Q: What does HSE06 on r²SCAN geometries give for a Ga atom (bonded to 4 O; 2.66 Å from the defect) at an O vacancy holding one H (charge +1; as H on metal; the missing O was bonded to 1 In, 1 Ga and 1 Zn; nearest metals Zn at 1.9 Å, In at 2.1 Å, Ga at 2.7 Å, Zn at 3.4 Å and Zn at 3.4 Å) in low-density a-InGaZnO<sub>4</sub> (ρ = 5.53 g/cm³) (remark: such values missed their lab check; a learned potential made the glass; includes a lasting rearrangement of the glass)?
A: The ⁷¹Ga quadrupole coupling constant (C_Q) is 19.9 MHz.